We ran transition-state theory on ωB97M-V//r²SCAN+rVV10 on the reaction O-H* + Ru(tmm)(CO)3 → O-Ru(CO)3(tmm·H)* (Ru(tmm)(CO)3 = tricarbonyl(trimethylenemethane)ruthenium) at a full inhibitor layer of bis(dimethylamino)dimethylsilane (bound by SiMe2(NMe2)2 + H* → SiC4H12N* + C2H7N; 0.7 per nm²) on SiOCH model surface of methylated a-SiO₂ (2.8 Si-CH₃/nm², 1.4 OH/nm²) (10 Pa gas pressure, 1.45 nm² cell) (remark: not checked against measurements; one patch of a glass that a learned potential made; the product can fall back, so it assumes a further step that takes 1 s; the slab may have a lower form; with estimated vibrations) and found that its base-10 logarithm of the per-site net rate in s⁻¹ at 150 °C, assuming no competing reactions is -18.2, its base-10 logarithm of the per-site net rate in s⁻¹ at 250 °C, assuming no competing reactions is -17.2 and its base-10 logarithm of the per-site net rate in s⁻¹ at 350 °C, assuming no competing reactions is -16.7.
When the reaction N-H* + hexyne → N-(hexyne·H)* (hexyne = 3-hexyne) on β-Si3N4(0001) with 6.0 OH and 6.0 NH per nm² (1.50 nm² cell, gas at 10 Pa) is calculated with transition-state theory on rev-vdW-DF2//r²SCAN+rVV10 (remark: this method missed its lab check on sticking probabilities; a higher saddle may lie on the way; an unconfirmed saddle; the slab has a lower form; with estimated vibrations), the base-10 logarithm of the per-site net rate in s⁻¹ at 150 °C, assuming no competing reactions is -36.7, the base-10 logarithm of the per-site net rate in s⁻¹ at 250 °C, assuming no competing reactions is -29.7, the base-10 logarithm of the per-site net rate in s⁻¹ at 350 °C, assuming no competing reactions is -25.0 and the base-10 logarithm of the per-site net rate in s⁻¹ at 450 °C, assuming no competing reactions is -21.5.
We ran transition-state theory on optB88-vdW//r²SCAN+rVV10 on the reaction HfCl4 → HfCl3* + Cl* at a full inhibitor layer of hexafluoroacetylacetone (enol) (bound by Hhfac → C5HO2F6* + ½ H2; 2.5 per nm²), less one molecule per cell, on bare Ru(0001) surface (10 Pa gas pressure, 1.57 nm² cell) (remark: not checked against measurements; the product can fall back, so it assumes a further step that takes 1 s; with estimated vibrations) and found that its base-10 logarithm of the per-site net rate in s⁻¹ at 150 °C, assuming no competing reactions is -0.4, its base-10 logarithm of the per-site net rate in s⁻¹ at 250 °C, assuming no competing reactions is -0.3 and its base-10 logarithm of the per-site net rate in s⁻¹ at 350 °C, assuming no competing reactions is -0.1.